- V11W2 (R-3m), neutral W vacancy, 52-atom cell, W-rich: r2SCAN meta-GGA formation energy 6.00 eV
- ordered MgIn1.5Ga0.5O4 (R-3m), neutral V_Ga, 56 atoms per supercell, pure elements as reference: PET-OMat-S (machine-learned potential) formation energy 8.01 eV
- PdNb2S6 (C2/m), neutral Pd_S (site 2 of 3), 27 atoms per supercell, pure elements as reference: DFT-LDA (remark: doubtful: it includes the strain energy of another functional's geometry) formation energy 2.18 eV
- In2Al5P4As3 (R3m), neutral In vacancy (site 2 of 2), 42-atom cell, from the pure elements: HSE06 hybrid DFT (remark: doubtful: it includes the strain energy of another functional's geometry) formation energy 3.23 eV
- Cs2Sn2O3 (R-3m), neutral Cs vacancy (site 1 of 2), 28-atom cell, from the pure elements: GGA-PBEsol formation energy 2.72 eV
- Ti2MoAu (P4/mmm), neutral Mo-on-Ti antisite, 32-atom cell, from the pure elements: GGA-PBEsol formation energy 0.96 eV
- HfPt6Ga (P4/mmm), neutral N_i, 32 atoms per supercell, pure elements as reference: GGA-PBEsol formation energy 2.73 eV
- NaLaTi2O6 (R3), neutral Ti_La, 40 atoms per supercell, pure elements as reference: rSCAN (remark: doubtful: it includes the strain energy of another functional's geometry) formation energy 3.37 eV
- TiCuAl6 (P4/mmm), neutral B_i, 32 atoms per supercell, pure elements as reference: GGA-PBEsol formation energy 0.68 eV
- Zr2NiS4 (Cm), neutral V_Zr (7-fold site), 35 atoms per supercell, pure elements as reference: HSE06 hybrid DFT formation energy 7.01 eV
- FeAsO4 (P-1), neutral Li_i, 36 atoms per supercell, pure elements as reference: vdW-DF2 (remark: doubtful: it includes the strain energy of another functional's geometry) formation energy -3.64 eV
- Sc2CrH6 (Fm-3m), neutral V_H, 36 atoms per supercell, pure elements as reference: GGA-PBEsol formation energy 1.68 eV
- Y2MnS4 (Cmc21), neutral V_Y (7-fold site), 28 atoms per supercell, pure elements as reference: MACE-MPA-0 (machine-learned potential) (remark: not the ground state) formation energy 5.81 eV
- CuNi3Sn2Sb (Cm), neutral Ni_Sn (6-fold site), 35 atoms per supercell, pure elements as reference: HSE06 hybrid DFT (remark: doubtful: it includes the strain energy of another functional's geometry) formation energy 2.24 eV
- Y4AsSe3 (Pm-3m), neutral V_As, 32 atoms per supercell, pure elements as reference: HSE06 hybrid DFT (remark: doubtful: it includes the strain energy of another functional's geometry) formation energy 4.09 eV
- LaPtAlSi2 (I4mm), neutral Al_La, 45 atoms per supercell, pure elements as reference: SevenNet-l3i5 (machine-learned potential) formation energy 3.49 eV